First-principles data

HSE06 on r²SCAN geometries run on amorphous oxide of In and Ga in the atomic ratio 1:2, O atom (bonded to 1 In and 2 Ga at 1.91 to 2.10 Å), quenched sample no. 7, free of defects (remark: such values missed their lab check; a learned potential made the glass) finished: nuclear quadrupole coupling constant C_Q of ¹⁷O = 5.76 MHz
HSE06 on r²SCAN geometries run on amorphous In-Zn oxide (In:Zn = 1:2), O atom (bonded to 1 In and 3 Zn; 3.91 Å from the defect) at interstitial H (charge -1; as a hydroxyl; nearest metals Zn at 2.3 Å, In at 2.4 Å, Zn at 2.5 Å, Zn at 2.6 Å and In at 3.1 Å) (remark: such values missed their lab check; a learned potential made the glass; it may ionize in a larger cell; metals trap two of the electrons, and in HSE06 such forms are almost never as stable as charge +1; includes a lasting rearrangement of the glass; the sign means little, as η is near 1) finished: nuclear quadrupole coupling constant C_Q of ¹⁷O = -2.50 MHz
HSE06 on r²SCAN geometries run on amorphous oxide of Ga and Zn in the atomic ratio 2:1, O atom (bonded to 2 Ga and 1 Zn; to 2 Ga without the defect; 2.66 Å from the defect) at interstitial H (charge -1; as H on metal; nearest metals Zn at 1.6 Å, Ga at 1.8 Å, Ga at 2.9 Å, Zn at 3.1 Å and Zn at 3.2 Å) (remark: such values missed their lab check; a learned potential made the glass; usually not the lowest form at this charge) finished: nuclear quadrupole coupling constant C_Q of ¹⁷O = -5.12 MHz
HSE06 on r²SCAN geometries run on amorphous indium gallium zinc oxide with an atomic ratio of In:Ga:Zn = 5:1:6, O atom (bonded to 1 Ga and 3 Zn; 2.65 Å from the defect) at an O vacancy with one H 2.7 Å away (charge -1; as H on metal; the missing O was bonded to 2 In and 2 Zn; the metals nearest to the vacant site are In at 1.7 Å, Zn at 1.9 Å, In at 2.0 Å, Zn at 2.7 Å and Ga at 3.6 Å) (remark: such values missed their lab check; a learned potential made the glass; it may ionize in a larger cell; metals trap two of the electrons, and in HSE06 such forms are almost never as stable as charge +1) finished: nuclear quadrupole coupling constant C_Q of ¹⁷O = -2.80 MHz
LAK on r²SCAN geometries run on amorphous Ga-Zn oxide (Ga:Zn = 1:2), O atom (bonded to 1 Ga and 3 Zn; 3.27 Å from the defect) at interstitial H (charge -1; as a hydroxyl; nearest metals Zn at 2.4 Å, Ga at 2.6 Å, Zn at 2.6 Å, Ga at 2.6 Å and Zn at 3.0 Å) (remark: such values missed their lab check; a learned potential made the glass; metals trap two of the electrons, and in HSE06 such forms are almost never as stable as charge +1) finished: nuclear quadrupole coupling constant C_Q of ¹⁷O = 1.91 MHz
LAK on r²SCAN geometries run on amorphous oxide of In and Zn in the atomic ratio 5:1, O atom (bonded to 3 In; 3.75 Å from the defect) at interstitial H (charge -1; as a hydroxyl; nearest metals Zn at 2.2 Å, In at 2.4 Å, In at 2.5 Å, In at 2.7 Å and In at 3.1 Å) (remark: such values missed their lab check; a learned potential made the glass; the structure isn't a minimum in HSE06; it may ionize in a larger cell; metals trap two of the electrons, and in HSE06 such forms are almost never as stable as charge +1; includes a lasting rearrangement of the glass) finished: nuclear quadrupole coupling constant C_Q of ¹⁷O = 5.34 MHz
LAK on r²SCAN geometries run on amorphous indium gallium zinc oxide with an atomic ratio of In:Ga:Zn = 4:1:1, O atom (bonded to 2 In, 1 Ga and 1 Zn; 3.44 Å from the defect) at an O vacancy with one H 3.2 Å away (charge -1; as H on metal; the missing O was bonded to 2 In, 1 Ga and 1 Zn; the metals nearest to the vacant site are Ga at 1.5 Å, In at 1.9 Å, In at 2.1 Å, Ga at 3.7 Å and In at 3.8 Å) (remark: such values missed their lab check; a learned potential made the glass; it may ionize in a larger cell; metals trap two of the electrons, and in HSE06 such forms are almost never as stable as charge +1; includes a lasting rearrangement of the glass) finished: nuclear quadrupole coupling constant C_Q of ¹⁷O = -1.82 MHz
DFT-r2SCAN run on amorphous indium gallium zinc oxide with an atomic ratio of In:Ga:Zn = 1:3:6, O atom (bonded to 2 Ga and 2 Zn at 1.90 to 2.32 Å), quenched sample no. 8, free of defects (remark: such values missed their lab check; a learned potential made the glass) finished: nuclear quadrupole coupling constant C_Q of ¹⁷O = -3.93 MHz, EFG tensor asymmetry = 0.65
HSE06 on r²SCAN geometries run on amorphous indium gallium zinc oxide with an atomic ratio of In:Ga:Zn = 1:4:1, O atom (bonded to 3 Ga and 1 Zn; to 3 Ga without the defect; 3.95 Å from the defect) at an O vacancy holding two H (charge +2; as one H on metal and a hydroxyl; the missing O was bonded to 1 In, 1 Ga and 1 Zn; nearest metals Ga at 2.0 Å, In at 2.2 Å, Zn at 2.2 Å, Ga at 3.2 Å and Ga at 3.8 Å) (remark: such values missed their lab check; a learned potential made the glass) finished: nuclear quadrupole coupling constant C_Q of ¹⁷O = 3.95 MHz
DFT-r2SCAN run on amorphous oxide of In and Ga in the atomic ratio 2:1, O atom (bonded to 2 In and 1 Ga at 1.93 to 2.16 Å), quenched sample no. 5, free of defects (remark: such values missed their lab check; a learned potential made the glass) finished: nuclear quadrupole coupling constant C_Q of ¹⁷O = 4.38 MHz, EFG tensor asymmetry = 0.35
LAK on r²SCAN geometries run on non-crystalline Ga2O3, O atom (bonded to 3 Ga; 2.33 Å from the defect) at an O vacancy (charge +2; the missing O was bonded to 3 Ga; nearest metals Ga at 1.9 Å, Ga at 2.4 Å, Ga at 2.7 Å, Ga at 3.0 Å and Ga at 3.2 Å) (remark: such values missed their lab check; a learned potential made the glass) finished: nuclear quadrupole coupling constant C_Q of ¹⁷O = 5.56 MHz
HSE06 on r²SCAN geometries run on amorphous indium gallium zinc oxide with an atomic ratio of In:Ga:Zn = 2:1:3, O atom (bonded to 4 Zn at 1.90 to 2.14 Å), quenched sample no. 5, free of defects (remark: such values missed their lab check; a learned potential made the glass) finished: nuclear quadrupole coupling constant C_Q of ¹⁷O = -2.82 MHz